Simulation summary

Formula  Symmetry  Case  Theory  Result
trigonal NbNBr  P3m1  -  DFT-LDA  average DOS within approximately ±0.2 eV of the Fermi level 1.063 states/eV per atom; Fermi-surface average of v_F 2.192 10⁵ m/s
tetragonal CaGa3Si  I4mm  (100)-oriented surface, 4.5 Å thick film  DFT (PBE)  average DOS within approximately ±0.2 eV of the Fermi level 0.572 states/eV per atom